DFT results

compound & system & theory & remark & result \\
\hline
NH$_{3}$-assisted hydrolysis of the Si–O bond in the SiO$_{2}$ cluster model Si(OSiH$_{3}$)$_{3}$-OH in aqueous solution & 3 additional explicit water molecules, 1 M etchant, associative mechanism & ωB97M-V/SMD//B3LYP-D4 & this method missed its lab check & reactant-complex free energy at 25 °C, referenced to the free reactants 9.6 kJ/mol; free energy of the Si–O bond-forming transition state TS1 relative to the isolated reactants at 25 °C 58.3 kJ/mol; Gibbs energy change from the separated reactants to the first intermediate (adduct) at 25 °C 47.3 kJ/mol; relative Gibbs energy of the adduct INT2 (25 °C, separated reactants as zero) 33.9 kJ/mol; TS3 free energy referenced to the free reactants (H transfer, 25 °C) 56.0 kJ/mol; fourth transition-state free energy with respect to infinitely separated reactants (silicon–oxygen bond cleavage, 25 °C) 56.7 kJ/mol \\
homogeneous gas reaction in which IrCl(CO)$_{2}$ oxidatively adds CH$_{4}$ to afford IrH(CH$_{3}$)Cl(CO)$_{2}$ & - & transition-state theory with Eckart tunneling on ωB97M-V//ωB97X-D3(BJ) & this method missed its lab check on rates; may be far slower at low pressure & log₁₀ reaction probability per collision (100 °C, high-pressure limit) -8.3; log₁₀ reaction probability per collision (200 °C, high-pressure limit) -7.4; log₁₀ reaction probability per collision (300 °C, high-pressure limit) -6.7; log₁₀ reaction probability per collision (400 °C, high-pressure limit) -6.2 \\